First-principles data

BaSrPCl (space group P4/mmm) by PBEsol → lowest optical phonon at the zone centre (negative if imaginary) 32.04 cm⁻¹
GeSe, two-dimensional structure by PET-OMAD-S (machine-learned potential) (remark: without LO-TO splitting) → highest zone-center phonon frequency 229 cm⁻¹
KLi2PS4 (space group I-42m) by LDA → elastic constant C13 22.17 GPa, elastic constant C33 44.69 GPa, elastic constant C44 15.96 GPa, Poisson's ratio (Hill average) 0.285, longitudinal speed of sound in a polycrystal 5.199 km/s, transverse speed of sound in a polycrystal 2.851 km/s
Pd4Au3Ag2Sn3 (space group P-3m1), -2.4% biaxial strain in the (11-20) plane by r²SCAN → density of states within about 0.4 eV of the Fermi level 0.366 states/eV per atom, energy relative to the unstrained cell 10.08 meV/atom, mean in-plane stress, positive in tension -4.133 GPa
Al4TeSeS2, sheet by LDA (remark: doubtful) → ionization potential 5.62 eV
Al3Ga2P5 (space group R3m) by PBEsol → formation energy -0.51 eV per atom
Y3LuO6 (space group R3) by PBEsol → calculated smallest direct gap 4.354 eV
PtHg3Se3Te (space group P4/mmm) by PET-MAD-S 1.6 (machine-learned potential) → elastic constant C44 15.23 GPa, Poisson's ratio (Hill average) 0.358, longitudinal speed of sound in a polycrystal 2.997 km/s, transverse speed of sound in a polycrystal 1.410 km/s, elastic Debye temperature 165.3 K
AgYO2 (space group P63/mmc) by HSE06@PBE → calculated band gap 3.96 eV
MnHfO2Br2 (space group Pmm2), +3.6% uniaxial deformation along [010] by rev-vdW-DF2 → net magnetic moment 0.00 μB per atom
SnPbCd2Zn4Te8 (space group Pm), biaxially strained by -1.2% in the (010) plane by r²SCAN → energy relative to the unstrained cell 1.707 meV/atom, mean in-plane stress, positive in tension -0.643 GPa
Hf2ZrSnO8 (space group Cmmm), 3 GPa by PBE → lattice constant a 6.827 Å, lattice constant b 6.858 Å, lattice constant c 6.460 Å, density 7.630 g/cm³, mean distance to the nearest neighbour 2.085 Å, shortest distance from Zr to its first shell of neighbours 2.098 Å
GeSi2O6 (space group C2) by PBEsol (remark: doubtful) → hole mass (harmonic mean over directions) 3.417 m_e
TaNbAsP (space group Imm2) by LDA (remark: doubtful: the k-mesh, or the interpolation on it, may be too coarse) → density of states within about 0.2 eV of the Fermi level 0.144 states/eV per atom
GaAlAsSb (space group R3m), biaxially strained by +1.6% in the (0001) plane by MACE-MPA-0 (machine-learned potential) → volume 27.0 Å³ per atom
Sn2SeTe (space group P4/mmm) by MACE-MPA-0 (machine-learned potential) → lowest optical phonon at the zone centre (negative if imaginary) -69.64 cm⁻¹